First-principles data

* TiTaHfRu3 (P3m1): PBEsol formation enthalpy -0.6 eV per atom
* Ti2NbC2Si (P63mc, hexagonal): WC (remark: doubtful: it includes the strain energy of another functional's geometry) formation enthalpy -0.8 eV per atom
* ZnSnAs2 (zinc tin diarsenide) (R3m, rhombohedral): r²SCAN formation enthalpy -0.2 eV per atom [lab value: ZnSnAs2 (I-42d): formation enthalpy -58.6 kJ/mol]
* BaLaCuS2Se (Cmcm, orthorhombic): r²SCAN formation enthalpy -2.0 eV per atom